First-principles data

Q: What does r2SCAN give for an In atom (bonded to 6 O; 3.85 Å from the defect) at an O vacancy holding one H (charge +1; as H on metal; the missing O was bonded to 2 In and 1 Ga; nearest metals Ga at 1.9 Å, In at 2.0 Å, In at 2.4 Å, Ga at 3.3 Å and Zn at 3.4 Å) in InGaZnO4 quenched into the amorphous state at 3 K ps⁻¹ (remark: such values missed their lab check, which had only other elements; a learned potential made the glass)?
A: The C_Q(¹¹⁵In) is 166 MHz and the η_Q is 0.49.